Calculated properties

At the DFT-r2SCAN level, tetragonal GdGe2Ru2 (I4/mmm) shows a lightness in the CIE L*a*b* color space of 73, an a* value of 1, a CIE b* of 5 and a CIE 1976 a,b chroma of 5.

At the r2SCAN+U shifted to the HSE06 gap level, AlTiV2O6 (R3) shows an ordinary index n_o at 589 nm (E ⊥ c) of 2.86 and a refractive index along the c axis at 589 nm of 2.39.

According to DFT-r2SCAN, orthorhombic AlMnPd3 (Cmcm) has a distance between the nearest palladium and aluminum atoms of 2.56 Å and a distance between the nearest manganese and palladium atoms of 2.59 Å.

At the r2SCAN+U level, monoclinic O9Pu2Rb3Sr (Cm) shows a formation energy from the elements of -2.48 eV per atom.

According to DFT-r2SCAN, monoclinic Li2Mg8Ni (C2/m) has a ratio of absorption cross-section to particle volume for a small sphere suspended in water at wavelengths of 400 to 700 nm of 9.6 μm²/μm³ and a ratio of absorption cross-section to particle volume for a small sphere suspended in water at wavelengths of 700 to 1350 nm of 3.8 μm²/μm³.

At the DFT-r2SCAN level, tetragonal AlCu2Ni5 (I4/mmm) shows a Ni-3d N(E_F) per eV per Ni atom of 0.64, a Cu-3d N(E_F) per eV per Cu atom of 0.18 and an Al-3p N(E_F) per eV per Al atom of 0.17.

According to DFT-r2SCAN, monoclinic AuIn3Mg6 (P21/m) has a DOS at E_F with SOC of 0.35 per eV per atom.

At the DFT-r2SCAN level, tetragonal B2Mg2NiRh5 (P4/mbm) shows a Ni 3d electron count per atom (filled states) of 8.6, an occupied Ni 3d band centre relative to E_F of -2.03 eV, a Rh 4d electron count per atom (filled states) of 8.4, an occupied Rh 4d band centre relative to E_F of -2.81 eV, a B 2p electron count per atom (filled states) of 2.5 and an occupied B 2p band centre relative to E_F of -4.61 eV.

At the DFT-HSE06 level, triclinic Ag2RbS6U2 (P-1) shows a theoretical minimum direct energy gap of 0.49 eV.

According to r2SCAN+rVV10, hydrodresserite (BaAl2(CO3)2(OH)4·3H2O) has a formation energy from the elements of -1.80 eV per atom.

At the DFT-r2SCAN level, orthorhombic InNb6Sn (Amm2) shows an average volume per atom of 18.8 A^3/atom.

According to DFT-r2SCAN, orthorhombic Cu2SrZn10 (Fmmm) has a ratio of absorption cross-section to particle volume for a small sphere suspended in water at wavelengths of 400 to 700 nm of 12 μm²/μm³ and a ratio of absorption cross-section to particle volume for a small sphere suspended in water at wavelengths of 700 to 1350 nm of 2.9 μm²/μm³.

At the DFT-r2SCAN level, Sr6ON2F3 (C2/m) shows an average partial charge on strontium by Bader partitioning of 1.42 e, an average partial charge on oxygen by Bader partitioning of -1.56 e, an average partial charge on nitrogen by Bader partitioning of -2.00 e and an average partial charge on fluorine by Bader partitioning of -0.91 e.

At the r2SCAN+U+rVV10 level, AgPbMn2Cl8 (P-1) shows an average volume per atom of 24.3 A^3/atom.

According to r2SCAN+rVV10, monoclinic Br6KRb2Y (P21/c) has an electron effective mass for density of states calculations of 5.2 m₀, a conduction band effective density of states N_c at room temperature of 3e+20 per cm³, an E_CB2 − E_CB1 of 0.00 eV, a hole eff. mass of 18 m₀, a hole DOS effective mass of 19 m₀ and an effective valence band density of states (300 K) of 2.1e+21 per cm³.

At the r2SCAN+rVV10 level, trigonal Cl6MgNaPb (P-31c) shows a formation energy from the elements of -1.67 eV per atom.

According to r2SCAN+rVV10, orthorhombic AsLa4Te3 (Cmmm) has an elastic constant C44 of 18.1 GPa, an elastic constant C55 of 69.5 GPa and an elastic constant C66 of 18.0 GPa.

According to DFT-r2SCAN, tetragonal Au2CaMg (P4/mmm) has a DOS at E_F with SOC of 0.36 per eV per atom.

At the DFT-HSE06 level, triclinic Mn2NbO24P6V3 (P1) shows a theoretical minimum direct energy gap of 2.69 eV.

According to DFT-r2SCAN, tetragonal Ir2Y5Zn (I4/mcm) has an interband contribution to ε_2 at 3 eV of 9.4 and an interband contribution to ε_2 at 5 eV of 6.1.

At the DFT-r2SCAN level, YIrAl4 (Pmma) shows an average interband contribution to Im(ε) in the 800–2500 nm range of 24.

At the DFT-r2SCAN level, tetragonal GaSr2Zn7 (P-4m2) shows an average QTAIM atomic volume of Sr of 19.2 Å³, an average QTAIM atomic volume of Zn of 20.1 Å³ and an average QTAIM atomic volume of Ga of 21.4 Å³.

At the r2SCAN+rVV10 level, triclinic C10H8I3N2Sb (P-1) shows a Pugh's ductility index (B/G) of 2.17, a speed of sound (longitudinal) of 2.88 km/s, a speed of sound (transverse waves) of 1.54 km/s, an average speed of sound of 1.72 km/s, a Θ_D of 207 K and a minimum lattice thermal conductivity of 0.54 W/(m K).

According to DFT-r2SCAN, NaO2 (Pbca) has a Pugh's ductility index (B/G) of 2.32, a speed of sound (longitudinal) of 4.93 km/s, a speed of sound (transverse waves) of 2.58 km/s, an average speed of sound of 2.88 km/s, a Θ_D of 368 K and a minimum lattice thermal conductivity of 1.0 W/(m K).